First-principles data

Within PBE, Zr₂CN [P4/mmm] is found to have a density of states within about 0.4 eV of the Fermi level of 0.236 states/eV per atom.
Substitutional Pt on the Rh site in Ru₃RhAl₄ [Im3̄m] (1 in 4) was studied in LDA, where its density of states within about 0.4 eV of the Fermi level equals 0.610 states/eV per atom.
Substitutional O on the N site in HfWN₂ [P6̄m2] (25% O) was studied in LAK, where its density of states within about 0.4 eV of the Fermi level equals 0.372 states/eV per atom.
Substitutional Zn on the Pd site in Au₂PdSn₃ [P3̄m1] (16.7% Zn) was studied in r2SCAN, where its density of states within about 0.4 eV of the Fermi level equals 0.361 states/eV per atom.
A neutral vacancy on the Ti sublattice in TiNb₂CN₂ [I4mm] (30-atom cell) was studied in PBE, where its density of states within about 0.4 eV of the Fermi level equals 0.389 states/eV per atom.
TiSn₂NbS₈ [P3m1] was studied in optB88-vdW, where its density of states within about 0.4 eV of the Fermi level equals 0.243 states/eV per atom.
Within PBEsol, CrVO₃ [R3c] (remark: not the ground state) is found to have a density of states within about 0.4 eV of the Fermi level of 0.680 states/eV per atom, a spin polarisation near the Fermi level of 63.79 % and a largest spin moment on one atom of 2.929 μB.
A substitutional Pb impurity (site 1 of 4) in indium (In) [I4̄3m] (1 in 29) was studied in LDA, where its density of states within about 0.4 eV of the Fermi level equals 0.450 states/eV per atom.
Al substituting for Cr in alpha-Sr2CrO4 [I4/mmm] (1 in 5) was studied in PBEsol, where its density of states within about 0.4 eV of the Fermi level equals 0.315 states/eV per atom, its spin polarisation near the Fermi level equals 94.63 %, its net spin moment of the cell equals 6.998 μB and its largest spin moment on one atom equals 1.326 μB.
Within vdW-DF-cx, substitutional N on the O site (next to 2 Ru) in Sr₂TiRuO₆ [P4/mmm] (16.7% N) is found to have a density of states within about 0.4 eV of the Fermi level of 0.281 states/eV per atom.
Substitutional Se on the N site in titanium nitride (TiN) (1 in 16) was studied in LDA, where its density of states within about 0.4 eV of the Fermi level equals 0.433 states/eV per atom.
Within PBEsol, substitutional Sb on the Se site in pyrite-type palladium diselenide (1 in 16) is found to have a density of states within about 0.4 eV of the Fermi level of 0.553 states/eV per atom.
Within PBE, Ta₃Nb₄VC₆N₂ [Cm] is found to have a density of states within about 0.4 eV of the Fermi level of 0.642 states/eV per atom.
Within MS2, neutral interstitial In in InGaTe₂ [R3̄m] (28-atom cell) is found to have a density of states within about 0.4 eV of the Fermi level of 0.424 states/eV per atom.
A neutral vacancy on the Nb sublattice (site 1 of 4) in TiNb₂AlC₂ [P3m1] (48-atom cell) was studied in vdW-DF-cx, where its density of states within about 0.4 eV of the Fermi level equals 0.355 states/eV per atom.
Within PW91, TaNbN₂ [Pmm2] (remark: doubtful: the average over energy may be far from the value at the Fermi level itself, and can even change the other way) is found to have a density of states within about 0.4 eV of the Fermi level of 0.091 states/eV per atom.